DFT results

K2ZnS2 in Ibam / DFT-HSE06 / volume: 26.6 Å³ per atom